crystal  case  method  remark  result
amorphous In-Zn oxide (In:Zn = 5:1)  In atom (bonded to 5 O; 3.90 Å from the defect) at an O vacancy (charge +2; the missing O was bonded to 3 In; nearest metals In at 2.2 Å, In at 2.4 Å, In at 2.7 Å, Zn at 2.9 Å and In at 3.4 Å)  r²SCAN  such values missed their lab check, which had only other elements; a learned potential made the glass  quadrupole coupling C_Q of ¹¹⁵In 209 MHz; field-gradient asymmetry η 0.17
amorphous In-Ga-Zn oxide (In:Ga:Zn = 10:1:1)  In atom (bonded to 5 O; 3.12 Å from the defect) at interstitial H (charge -1; as H on metal; nearest metals Zn at 1.9 Å, Ga at 2.0 Å, In at 2.1 Å, In at 3.1 Å and In at 3.1 Å)  r²SCAN  such values missed their lab check, which had only other elements; a learned potential made the glass; usually not the lowest form at this charge  quadrupole coupling C_Q of ¹¹⁵In 286 MHz; field-gradient asymmetry η 0.55
non-crystalline In-Zn oxide of metal composition In:Zn = 2:1  In atom (neighbours O at 2.08, 2.12, 2.15 and 2.15 Å; H at 1.85 Å; nearest metal Zn at 3.13 Å; 1.85 Å from the defect) at an O vacancy holding two H (charge 0; as two H on metals; the missing O was bonded to 2 In and 2 Zn; nearest metals Zn at 2.1 Å, In at 2.3 Å, In at 2.5 Å, In at 3.0 Å and Zn at 3.3 Å)  LAK on r2SCAN geometries  such values missed their lab check, which had only other elements; a learned potential made the glass; includes a lasting rearrangement of the glass  quadrupole coupling C_Q of ¹¹⁵In 241 MHz; field-gradient asymmetry η 0.34
non-crystalline In-Ga oxide of metal composition In:Ga = 2:1  In atom (bonded to 6 O at 2.07 to 2.55 Å), defect-free, quenched sample 7  r²SCAN  such values missed their lab check, which had only other elements; a learned potential made the glass  quadrupole coupling C_Q of ¹¹⁵In -281 MHz; field-gradient asymmetry η 0.54
non-crystalline In-Ga oxide of metal composition In:Ga = 3:1  In atom (bonded to 6 O; 3.18 Å from the defect) at an O vacancy holding two H (charge +2; as one H on metal and a hydroxyl; the missing O was bonded to 3 In and 1 Ga; nearest metals Ga at 2.0 Å, In at 2.1 Å, In at 2.2 Å, In at 2.4 Å and In at 3.6 Å)  HSE06 on r2SCAN geometries  such values missed their lab check, which had only other elements; a learned potential made the glass  quadrupole coupling C_Q of ¹¹⁵In 160 MHz
amorphous In-Ga-Zn oxide (In:Ga:Zn = 3:1:1)  In atom (bonded to 6 O; to 5 O without the defect; 2.91 Å from the defect) at interstitial H (charge -1; as a hydroxyl; nearest metals Zn at 2.4 Å, Zn at 2.7 Å, In at 2.7 Å, In at 2.9 Å and In at 2.9 Å)  HSE06 on r2SCAN geometries  such values missed their lab check, which had only other elements; a learned potential made the glass; metals trap two of the electrons, and in HSE06 such forms are almost never as stable as charge +1; includes a lasting rearrangement of the glass; the sign means little, as η is near 1  quadrupole coupling C_Q of ¹¹⁵In -225 MHz
non-crystalline In-Ga oxide of metal composition In:Ga = 1:2  In atom (with a share of the trapped electrons; neighbours O at 2.12, 2.15, 2.22 and 2.25 Å; nearest metal Ga at 2.64 Å; 3.7 Å from the defect) at interstitial H (charge -1; as a hydroxyl; nearest metals Ga at 2.4 Å, Ga at 2.5 Å, Ga at 2.8 Å, In at 2.9 Å and In at 3.2 Å)  r²SCAN  such values missed their lab check, which had only other elements; a learned potential made the glass; metals trap two of the electrons, and in HSE06 such forms are almost never as stable as charge +1; includes a lasting rearrangement of the glass  quadrupole coupling C_Q of ¹¹⁵In -254 MHz; field-gradient asymmetry η 0.15